First-principles data

Compound & System & Theory & Remark & H dissociation energy to interstitial H 5.8 Å into a-InGaZn$_{4}$O$_{7}$, E$_{F}$ at mid-gap of a-InGaZn$_{4}$O$_{7}$ [eV] \\
\hline
missing O atom with H added, near the boundary of amorphous HfO$_{2}$ on amorphous InGaZn$_{4}$O$_{7}$ & within non-crystalline InGaZn$_{4}$O$_{7}$, 0.6 Å from interface no. 1 & hybrid DFT (HSE06) & one site in one model; the defect moves or rebonds away from this site; a lower state of another sort isn't counted; a lower structure may be missing; the passivant doesn't stay bonded at the defect; binding against interstitial H probably comes from the glass's unlike sites, not an attraction; a nearby site is lower; includes a wider rearrangement of the stack; its depth differs with its charge; not checked against measurements & 1.18 \\